First-principles data

Calculations on Rh5PtS8 [F-43m] with r2SCAN yield a theoretical Eg^SOC of 0.00 eV.